Calculated properties

Compound & Theory & Remark & Defect formation energy at the boundary minus that of the same defect in bulk IrAl [eV] \\
\hline
diffusion of the substitutional Si–V_Al complex along the [1-10]-axis Σ3 (111) symmetric tilt grain boundary of IrAl (CsCl type) & GGA-PBEsol & not checked against measurements & 0.73 \\